DFT results

Task: estimate the DFT-r2SCAN result for tetragonal C1 Mn1 Pt1 Ti2 (space group P4/mmm).
Answer: states at the Fermi level per eV per atom of its element (Ti 3d) 1.16, states at the Fermi level per eV per atom of its element (Mn 3d) 0.59, states at the Fermi level per eV per atom of its element (Pt 5d) 0.38 and states at the Fermi level per eV per atom of its element (C 2p) 0.069